In the lab, SrF2 (cubic, Fm-3m) at ambient pressure shows a Poisson's ratio of 0.29 (293 K, polycrystal average from single-crystal data) and a Debye temperature of 378 K (single crystal). In the lab, SrF2 (fluorite, Fm-3m) at ambient pressure shows a longitudinal speed of sound of 5.248 km/s (295 K, Hill average of single-crystal constants, ultrasonic pulse) and a transverse speed of sound of 2.844 km/s (300 K, Hill average of single-crystal constants, ultrasonic pulse). PBEsol gives strontiofluorite (strontium difluoride) (P = 3 GPa) an isotropic Poisson ratio (VRH) of 0.316, an aggregate compressional wave velocity V_P of 5.462 km/s, a polycrystalline shear wave velocity of 2.836 km/s and a Debye temperature (elastic) of 380.5 K.